Simulation summary

Within DFT-HSE06, Ca on Zr's site in monoclinic ZrO2 in P21/c (charge -1, spin 1/2, about C1 symmetry, nucleus: Zr with 7 O at 2.05 to 2.26 Å, 4.77 Å from the atom with the most spin) (remark: this charge is never the stable one; the isotropic part lacks core polarization) is found to have an axial ⁹¹Zr hyperfine coupling b (A∥ = a + 2b) of -0.87 MHz.
Mg(Hf)–Sr(Hf) in HfZrO4 in Pc (polar orthorhombic phase, Hf and Zr in alternate (001) planes, charge -1, spin 1/2, about C1 symmetry, nucleus: Zr with 7 O at 2.04 to 2.50 Å, 3.46 Å from the atom with the most spin) was studied in PBEsol on HSE06 geometries (remark: this charge is never the stable one; the isotropic part lacks core polarization), where its axial ⁹¹Zr hyperfine coupling b (A∥ = a + 2b) equals -0.61 MHz.